DFT results

Crystal; Symmetry; Case; Functional; Remark; Result
iPrOH adsorbed on bare amorphous InGaZnO4; -; non-dissociative adsorption, θ = 0.86 nm⁻²; rev-vdW-DF2//r2SCAN+rVV10; "not checked against measurements; one small patch, and a learned potential made the glass"; Ead (negative values indicate attraction to the surface) -1.60 eV
Mo(110) surface step EtC₅H₄(a) + O(a) → cyclo[C(CHCH₃)CHCHCHCH](a) + OH(a); -; -; optB88-vdW//rev-vdW-DF2; not checked against measurements; energy of reaction with all species adsorbed separately 0.54 eV
gaseous InOF⁺; -; doublet, cation of: fluorooxoindium; ωB97X-D3(BJ); -; "harmonic wave number ν̃ of vibration 1 of 4 in order of increasing energy 144 1/cm; harmonic wave number ν̃ of vibration 2 of 4 in order of increasing energy 148 1/cm; harmonic wave number ν̃ of vibration 3 of 4 in order of increasing energy 634 1/cm; harmonic wave number ν̃ of vibration 4 of 4 in order of increasing energy 762 1/cm"
stepped Ir(211) slab with one P-for-Ir substitution in its topmost atomic plane; -; -; rev-vdW-DF2; this method missed its lab check on pure metals; "substitution energy of P for Ir (P referenced to gas-phase PH₃ minus 3/2 H₂, Ir to solid Ir) -2.00 eV; segregation energy E_seg with respect to the same type of site at a depth of 4.6 Å (negative if this site is favoured) -3.07 eV"
α-cristobalite SiO₂(101) with 4.9 Q3 silanols (single Si-OH) per nm²; -; "reaction O-Ru(EtCp)* + H2O + H2O → O-Ru(OH)* + EtCpH + H2O (co-reactant's ligand exchange; following O-H* + Ru(EtCp)(dmpd) → O-Ru(EtCp)* + Hdmpd; the grafted Ru is bonded to one O and one OH of the surface; dmpd = 2,4-dimethylpentadienyl), 1.63 nm² supercell"; transition-state theory on HSE06-D3(BJ)//r2SCAN+rVV10; "r2SCAN+rVV10 missed its lab check on barriers; a lower path may exist; a spin crossing wasn't calculated; the products lie above the transition state"; "log10 of the rate constant in s⁻¹ from the adsorbed state at 100 °C -6.3; log10 of the rate constant in s⁻¹ from the adsorbed state at 200 °C -2.3; log10 of the rate constant in s⁻¹ from the adsorbed state at 300 °C 0.3; log10 of the rate constant in s⁻¹ from the adsorbed state at 400 °C 2.1"
Sc-substituted wurtzite GaN (16.7% of all cation sites) with neighboring c-plane cation layers filled one by one; -; σ = 0, Ga₄₀Sc₈N₄₈ supercell; PBEsol; the same calculation in r2SCAN+rVV10 missed its lab check; "ion-clamped dielectric constant perpendicular to c 6.14; electronic contribution-only relative permittivity ε∞,33, 3 ∥ c 6.19"
gaseous ScOBr⁺; -; doublet, cation of: bromooxoscandium; ωB97X-D3(BJ); -; "harmonic wave number ν̃ of vibration 1 of 3 in order of increasing energy 218 1/cm; harmonic wave number ν̃ of vibration 2 of 3 in order of increasing energy 243 1/cm; harmonic wave number ν̃ of vibration 3 of 3 in order of increasing energy 895 1/cm"
the aqueous oxidation of the Ge-Si bond of Ge(SiH3)(OH)2-SiH3 (a cluster model of SiGe) by HO2⁻; -; 6 further explicit waters, etchant at 1 mol/L, multistep oxidation; PBE0-D3(BJ)/SMD//B3LYP-D4; "this method missed its lab check; ωB97M-V's barriers for Ge and SiGe are far above those from measured etch rates"; "overall free-energy barrier ΔG‡ (25 °C, largest climb from the reactants or any earlier minimum) 20.9 kJ mol⁻¹; log10 of the per-bond transition state theory rate in s⁻¹ at 25 °C in 1 M etchant 9.1"
bare hexagonal La2O3(0001); -; "C atom (in C2H3O2; bonded to 2 O and C, and to La of the surface) of reacted acetic acid (split into C2H3O2 (on La) and H (on O)), coverage 0.83 per nm²"; r2SCAN ΔSCF on r2SCAN+rVV10 geometries; "its lab check passed, but had no case like this; other products may be lower; a little less sure, as it converged slowly"; EB(C 1s) (adsorbate-free surface E_vac = 0, calibrated to one experimental line) 293.18 eV
Al3Y; P63/mmc; 0.2 at.% excess Y; r2SCAN + dilute-defect thermodynamics; "this method missed its lab check on diffusion in compounds; a lower path may exist"; "Q_eff (Y vacancy, ∥ c, 300 °C), formation plus migration 7.70 eV; effective Ea of diffusion by the divacancy mechanism at 300 °C, c direction, sum of formation and migration energies 6.50 eV; apparent activation energy for diffusion parallel to c by the Y interstitial mechanism at 300 °C, formation and migration energies combined 4.83 eV"
aqueous-phase ligand exchange equilibrium [Ga(NH₃)₄(H₂O)₂]³⁺ + NH₃ ⇄ [Ga(NH₃)₅(H₂O)]³⁺ + H₂O; -; -; ωB97M-V/SMD//B3LYP-D4 with 12 explicit outer waters plus a DLPNO-CCSD(T) correction found without them; "the same calculation in ωB97M-V/SMD missed its lab check; the method's mean absolute error on like measurements is 2.3 log units"; log10 of the complex formation constant at 25 °C 4.2
gaseous Cu(acac)(CO); -; name: (acetylacetonato)(carbonyl)copper; binary-encounter-Bethe (BEB) theory on Hartree-Fock orbitals with an ωB97M-V threshold; "not checked against measurements; Hartree-Fock's electronic state may differ from DFT's"; "Maxwellian electron-impact ionization rate coefficient at Te = 2 eV 4.4e-16 m³/s; Maxwellian electron-impact ionization rate coefficient at Te = 3 eV 3e-15 m³/s; Maxwellian electron-impact ionization rate coefficient at Te = 5 eV 1.9e-14 m³/s; Maxwellian electron-impact ionization rate coefficient at Te = 10 eV 1e-13 m³/s"
amorphous HfO2 with 6.7 OH per nm²; -; "reaction [C6H6N]* + MoCl5 → Cl* + [C6H6N]MoCl4 at a full inhibitor layer of aniline (bound by aniline + OH* → C6H6N* + H2O; 4.2 per nm²), less one molecule per cell,, 1.19 nm² cell"; optB88-vdW//r2SCAN+rVV10; "not checked against measurements; in the adsorbed product the ligand only bridges to the surface; one patch of a glass that a learned potential made"; energy of the adsorbed products relative to the separated reactants -1.23 eV
H-covered Si(100)-p(2×1) with all dimers doubly occupied (one H per dimer Si); -; "surface Si atom (bonded to 3 Si; 2.7 Å below the adsorbate-free surface's top heavy atom; one of 2 alike) beside intact adsorbed CH2, at a coverage of 0.85/nm²"; HSE06 ΔSCF on r2SCAN+rVV10 geometries; "at best metastable, as a reacted form is lower; a bond of the surface opens; less sure, as electrons probably drifted into a level that the hole pulls down"; "EB(Si 2p3/2) (adsorbate-free surface E_vac = 0, calibrated to one experimental line) 103.49 eV; silicon 2p3/2 core-electron binding energy shift (ΔCEBE) from the same level in the substrate -0.42 eV"
(213̄2) twin boundary in Mg-type Ru; -; -; r²SCAN; -; r_void,max (void center to nearest nucleus) 2.03 angstrom
B3-type GaN with Sc at 50% cation-site occupancy; -; σ = 0, single SQS configuration, Ga₂₄Sc₂₄N₄₈; LDA; not checked against measurements; E − Ewz 101.3 meV per formula unit
*PH₃ → *PH₂ + *H on the Al/Rh-terminated RhAl(110) facet; -; -; RPBE//rev-vdW-DF2; the saddle is mainly another motion than the bond's breaking; "intrinsic activation energy of the surface step, from the adsorbed reactant 0.22 eV; apparent activation barrier, referenced to the gas-phase reactant -0.88 eV"
SiH₂Cl₂/bixbyite-In₂O₃(111) (clean surface); -; coverage 0.56 per nm², reacted: split into SiH2Cl (on O) and Cl (on In), 1 Si-Cl bond opened; ωB97M-V//r2SCAN+rVV10; "not checked against measurements; other products may be lower"; reactive chemisorption energy, gas-phase reference (negative = exothermic) -3.24 eV
the reaction CH2CCCHCHCH* → CH2CCCHCHC* + H* on Rh(211); -; -; harmonic transition-state theory on optB88-vdW//rev-vdW-DF2; the same calculation in rev-vdW-DF2 missed its lab check on barriers; "log₁₀ of the forward rate constant kf (s⁻¹) at 200 °C 8.7; log₁₀ of the forward rate constant kf (s⁻¹) at 300 °C 9.5; log₁₀ of the forward rate constant kf (s⁻¹) at 400 °C 10.1; log10 of the backward rate constant in site⁻¹ s⁻¹ at 300 °C and unit coverages 6.5"
CoCl₂ surface species on a CoSi₂(111) slab with silicon termination; -; -; detailed balance with unit sticking on rev-vdW-DF2; this method missed its lab check on binding energies; "log10 of the rate constant for desorption in s⁻¹ at 200 °C -19.6; log10 of the rate constant for desorption in s⁻¹ at 300 °C -13.1; log10 of the rate constant for desorption in s⁻¹ at 400 °C -8.6"
gas-phase dissociative ionization e⁻ + SiCpCl → SiCp⁺ + Cl + 2 e⁻; -; -; r2SCAN-D4//ωB97X-D3(BJ); not checked against measurements; 0 K thermochemical limit for the reaction 9.57 eV
initially bare Al(110), after adsorbing 1.1 F per nm²; -; reaction F(g) → F(surface), 0.90 nm² cell; RPBE//r2SCAN+rVV10; r2SCAN+rVV10 missed its lab check; cumulative average reaction energy up to this coverage, starting from zero -5.14 eV
3C-carborundum; F4̄3m; Ni dopant on a Si site, q = +2, defect density 1×10²⁰ cm⁻³, without phonon-carrier scattering; PBEsol (partly with r2SCAN force constants) + T-matrix and Boltzmann transport; "the same calculation in r2SCAN missed its lab check on dopants that give free carriers; the defect's scattering is probably a little low; may not be converged in the phonon mesh; from a small supercell, whose images affect the defect strongly"; "200 K lattice thermal conductivity 343 W m⁻¹ K⁻¹; 400 K lattice thermal conductivity 174 W m⁻¹ K⁻¹; 600 K lattice thermal conductivity 122 W m⁻¹ K⁻¹"
F on O's site in amorphous In-Ga oxide (In:Ga = 1:5); -; at an O site originally bonded to Ga at 1.83 Å, Ga at 1.85 Å, In at 2.13 Å, Fermi level at the conduction band minimum, against ½F2 and ½O2; r²SCAN; "a learned potential made the glass; not checked against measurements; one site in one model"; formation energy in charge state +1 0.04 eV
gas-phase ion-pair formation e⁻ + Se(OMe)2 → Se(OMe)⁻ + OCH3⁺ (rearranged) + e⁻; -; -; r2SCAN-D4//ωB97X-D3(BJ); not checked against measurements; 0 K thermochemical limit for the reaction 7.92 eV
ordinary Si–Si bond in the vicinity of the Si(001)/SiO₂ interface; -; 0.2 Å into the amorphous SiO2 from interface 2, total charge 0, reaction: Si-Si + HF → Si-F + H-Si; HISS; "one path at one site in one model; not checked against measurements"; energy change of the reaction (products minus reactants) -1.23 eV
the aqueous cleavage of the Si-F bond of Si(OSiH3)(OH)2-F (a cluster model of fluorinated SiO2) by OH⁻; -; 3 further explicit waters, etchant at 1 mol/L, associative path; DLPNO-CCSD(T)/CBS//B3LYP-D4 plus ωB97M-V/SMD solvation; this method missed its lab check; "ΔG(separated reactants → reactant complex) at 25 °C -22.6 kJ mol⁻¹; free energy of activation from the separated reactants to the first transition state at 25 °C (Si–O bond formation with 2 hydrogen transfers) 33.0 kJ mol⁻¹; Gibbs free energy of the intermediate (adduct) relative to the separated reactants at 25 °C -25.0 kJ mol⁻¹; ΔG of TS2 vs. separated reactants (Si–F cleavage, 25 °C) -12.7 kJ mol⁻¹; Gibbs free energy of the product complex relative to the separated reactants at 25 °C -34.9 kJ mol⁻¹"
gaseous Sr(tfac)2; -; tfac: trifluoroacetylacetonato; PBE0-D3(BJ); -; "molecular dipole 3.94 D; E_HOMO -7.14 eV; calculated HOMO–LUMO gap 5.15 eV; vibrational zero-point energy 467.8 kJ mol⁻¹; S° at T = 298 K 677 J/(mol K); harmonic wavenumber of the strongest infrared band 1683 1/cm"
Al₂O₃/SiO₂ on a (001)-oriented silicon substrate; -; "O atom (bonded to 2 Si at 1.62 to 1.64 Å with an angle of 117°; 2.5 Å into the amorphous SiO2 from the Si/SiO2 interface at the channel's lower face) in a stack"; PBEsol ΔSCF on HSE06 geometries; "atoms' shifts narrowly missed their lab check; one small model of the interface"; "ΔEB(O 1s) relative to the average inside the amorphous SiO₂ on the upper channel face 0.10 eV; initial-state (IS) core-level shift ΔEIS of O 1s, with the mean binding energy inside the amorphous SiO₂ on the channel's top face taken as zero 0.18 eV; O 1s BE shift due to final-state effects, relative to the average line inside the amorphous SiO₂ layer on the upper side of the channel -0.08 eV"
gas-phase dissociative ionization e⁻ + MoCpF → MoF + Cp⁺ + 2 e⁻; -; -; ωB97M-V//ωB97X-D3(BJ); not checked against measurements; 0 K thermochemical limit for the reaction 12.33 eV
vanadium gallium carbide V₂GaC; P6₃/mmc; -; PBEsol; not checked against measurements; "AFS (sum of spin-up and spin-down) 26.1 Å⁻²; average carrier speed at the Fermi level 3.78 ×10⁵ m/s; g(EF), electronic density of states per atom at the Fermi level 0.575 states/(eV atom)"
Ge (germanium); P6₃/mmc; Pb substituting for Ge at the I3-type (T2) stacking fault on the (0001) plane, q = 0; r2SCAN (VASP); "not checked against measurements; no larger than its uncertainty"; change in fault energy per 1% of sites, estimated for a dilute random solid solution 0.2 mJ/m²